Computed values

Calculations on Ruddlesden-Popper-type Sr₃Ti₂O₇ with 1 La and 1 Sc substituting for Sr and Ti, respectively, per 2 formula units (lowest arrangement found, stress-free, space group P1, the ideal Ruddlesden-Popper cell's axes a ≤ b) with PBEsol (remark: not checked against measurements; the cell is polar, so this may be a frozen ferroelectric's response; includes local shifts around the defects) yield an ionic polarisation (point-charge model, formal valences) of 12.2 μC/cm².
Calculations on rutile TiO₂ with 2 Ga_Ti and 1 V_O per 8-f.u. cell ((110) film commensurately strained to a IrO₂ substrate, minimum-energy configuration among those examined, P1, ideal rutile axes ordered a ≤ b) with r2SCAN+rVV10 (remark: not checked against measurements; for one orientation of the dopants; the cell is polar, so this may be a frozen ferroelectric's response; undoped rutile TiO2 comes out much too soft; includes local shifts around the defects) yield an ionic polarisation (point-charge model, formal valences) of 17.7 μC/cm².
With r2SCAN+rVV10, we obtain for perovskite-phase CaTiO₃ with 1 nitrogen and 1 fluorine co-substituted for oxygen in every 8 formula units (minimum-energy configuration among those sampled, fully optimized, P1 symmetry, a ≤ b ≤ c in pseudocubic notation) (remark: not checked against measurements; functionals disagree on how polar it is; the cell is polar, so this may be a frozen ferroelectric's response; includes local shifts around the defects) an ionic polarisation (point-charge model, formal valences) of 5.7 μC/cm².
With r2SCAN+rVV10, we obtain for perovskite SrTiO3 ((110) film at -3% biaxial strain, space group Imm2, pseudocubic axes a ≤ b) (remark: not checked against measurements; functionals disagree on whether it's polar; the cell is polar, so this may be a frozen ferroelectric's response; omits the quantum motion that keeps real SrTiO3 non-polar) an ionic polarisation (point-charge model, formal valences) of 5.0 μC/cm².